Computed values

EAM (force field) predicts that Co3Au (space group Pm-3m) has a shear modulus (Hill average) of 53.16 GPa, a Young's modulus (Hill average) of 144.7 GPa, an elastic constant C11 of 211.7 GPa, an elastic constant C12 of 154.7 GPa, an elastic constant C44 of 80.58 GPa and a Poisson's ratio (Hill average) of 0.361.